DFT results

Within PBEsol on r2SCAN+rVV10 geometries, a substrate-free HfO₂ film 6 cation layers thick, cut parallel to the (100) plane of the antipolar Pbca crystal (indexed on a 10.0 × 5.2 × 5.0 Å cell, with 4 H2O taken up on each face per 26 Å² cell) (remark: not checked against measurements) is found to have a formation energy relative to monoclinic P21/c bulk and gas-phase H₂O at 0 K of -248.5 meV per cation and a parent bulk phase energy with the monoclinic (P21/c) bulk set to zero of 42.3 meV per cation.